With r2SCAN+rVV10, we obtain for a rearranged form of fluorinated β-Ga2O3(010), with terminal F and bridging F, after replacing 2.9 O per nm² by 2 F each (1.37 nm² cell) (remark: a rebuilt layer, which a real surface needn't reach; from a provisional projection) a ⟨ICOHP⟩ of F–Ga bonds, added F bound to 2 Ga of -4.53 eV and a mean F-Ga bond order (ICOBI) for added F bonded to 2 Ga of 0.39.